DFT results

With r2SCAN, we obtain for BaThN2 (space group P63/mmc) a mass density of 8.40 g/cm^3, a signed distance to the hull of all other phases (positive above) of -98 meV atom⁻¹ and an atomisation energy per atom of 5.81 eV/atom.
With phonons alone in r2SCAN, at 300 K, we obtain for YZr<sub>2</sub>N<sub>3</sub> (space group #71) an electron mean free path λ at room temperature (r2SCAN, with any SOC correction) of 6.0 nm and a phonon contribution to the electrical resistivity at room temperature at the r2SCAN level, with any spin-orbit coupling (SOC) correction included of 17.59 μΩ·cm.
Calculations on the (110) surface of Hg4SeS3 (space group Pmn21) with r2SCAN+rVV10 (remark: perhaps lowered by a distortion) yield a specific surface energy of 0.29 J m⁻².
Calculations on Ti<sub>3</sub>AlO (space group #63) with r2SCAN yield an enthalpy of formation of -1.39 eV/atom.
Calculations on the (21-34) surface plane of Ho<sub>3</sub>VO<sub>6</sub> (space group #148) with r2SCAN yield a specific surface energy of 1.37 J m⁻².
With r2SCAN, we obtain for MnIr<sub>2</sub> (space group #8) a bulk modulus K of 252 GPa.
With r2SCAN, we obtain for Zr<sub>2</sub>B<sub>3</sub> (space group #63) a bulk modulus K of 208 GPa.
With r2SCAN+rVV10, we obtain for In4Bi3As (space group P-43m) a bulk modulus K of 42 GPa.
Calculations on Li4YGe2 (space group P42/mnm) with r2SCAN yield a magnetization M of 0.00 μB/atom.
With r2SCAN+rVV10, we obtain for Ba<sub>2</sub>Ag<sub>3</sub>Ga (space group #44) a magnetization M of 0.09 μB/atom.
With r2SCAN, we obtain for antiperovskite Y<sub>3</sub>SnC a mass density of 5.66 g/cm^3, a signed distance to the hull of all other phases (positive above) of -33 meV atom⁻¹, an atomisation energy per atom of 5.43 eV/atom and an electronic density of states at the Fermi level N(E<sub>F</sub>) of 0.44 per eV per atom.
With the bands' velocities (r2SCAN, with PBEsol's spin-orbit correction), we obtain for Zr<sub>2</sub>Ta<sub>2</sub>C<sub>3</sub> (space group #12) a r²SCAN intraband plasma frequency with spin-orbit coupling correction, if any of 3.90 eV.
With r2SCAN, we obtain for Zr<sub>3</sub>NbC<sub>4</sub> (space group #221) a signed spin polarisation of the current (majority +, minority −) of 0.00 %, a minimum plasma frequency over all directions of 4.85 eV, an ω<sub>p</sub> (maximum over directions) of 4.85 eV, a bulk resistivity times mean free path, ρ<sub>0λ</sub> of 15.4 10⁻¹⁶ Ω m², a best-axis ρλ product of 15.4 10⁻¹⁶ Ω m² and a product of bulk resistivity and mean free path along the least favourable axis of 15.4 10⁻¹⁶ Ω m².
Calculations on DyNiAl (space group #189) with r2SCAN yield a mass density of 7.72 g/cm^3, a signed distance to the hull of all other phases (positive above) of 7 meV atom⁻¹ and an electronic density of states at the Fermi level N(E<sub>F</sub>) of 0.78 per eV per atom.
Calculations on Ti2GdNaO6 (space group No. 26) with HSE06, on the structure from r2SCAN+U, of the electrons alone, at long wavelengths yield a birefringence Δn of 0.031 and a RI of 2.221.
Calculations on AgZn<sub>2</sub>O(BO<sub>3</sub>) (space group #14) with r2SCAN yield a magnetization M of 0.00 μB/atom.
With r2SCAN+rVV10, we obtain for the (151) surface plane of PmHg<sub>2</sub>Te (space group #63) a specific surface energy of 0.74 J m⁻².
Calculations on Pd2Te (space group Cmc21) (spin-orbit: if heavy) with Eliashberg theory (on r2SCAN's linear response, with PBEsol's spin-orbit correction) yield an isotropic Eliashberg T<sub>c</sub> of 2.8 K, an anisotropic Eliashberg T<sub>c</sub> (r2SCAN, with any spin-orbit correction) of 2.9 K, a λ of 0.84, a logarithmic average phonon frequency ω<sub>log</sub> in r2SCAN, including any spin-orbit correction of 6.2 meV, a linear specific heat coefficient γ<sub>el</sub> (r2SCAN, incl. any SOC correction) of 6.28 mJ/(mol K²) and a clean-limit London penetration depth (r2SCAN, with any spin-orbit correction) of 82 nm.
With r2SCAN, with independent particles, we obtain for Zr<sub>3</sub>Mn<sub>4</sub>Si<sub>4</sub> (space group #71) an imaginary part of the film's refractive index at 365 nm of 2.45 and an optical constant n of the film at a wavelength of 365 nm of 2.79.
Calculations on Mn<sub>8</sub>H<sub>5</sub> (space group #115) with r2SCAN yield a magnetization M of 0.01 μB/atom.
Calculations on Ag<sub>2</sub>InGaO<sub>4</sub> (space group #10) with HSE06 yield a calculated smallest valence-to-conduction band separation at the same k-point of 1.79 eV, a calculated band gap with SOC of 1.68 eV, a mass density of 7.20 g/cm^3 and a signed distance to the hull of all other phases (positive above) of 28 meV atom⁻¹.
Calculations on Cr2C (space group P-31m) with r2SCAN yield a magnetization M of 0.00 μB/atom.
Calculations on Ba<sub>2</sub>SrO<sub>3</sub> (space group #71) with a fit to the RPA's screening (on r2SCAN's bands) yield a range-separation parameter μ of 1.36 Å⁻¹.
With linear response in PBEsol, we obtain for Hf<sub>2</sub>GaC (space group #194) a λ of 0.25.